Simulation summary

According to rev-vdW-DF2, HfHCpN adsorbed on Hf/N-terminated HfN(100) has a Hf-H bond length within the adsorbate of 1.94 Å and a Hf-N bond length within the adsorbate of 1.92 Å.